Computed values

InGaZnO4 in the amorphous phase, Ga atom (bonded to 4 O; 2.89 Å from the defect) at an O vacancy (charge +2; the missing O was bonded to 2 In, 1 Ga and 1 Zn; nearest metals In at 2.3 Å, In at 2.3 Å, Zn at 2.5 Å, Ga at 2.9 Å and Ga at 3.2 Å) by HSE06 on r2SCAN geometries (remark: such values missed their lab check; a learned potential made the glass) → nuclear quadrupole coupling constant C_Q of ⁷¹Ga 29.5 MHz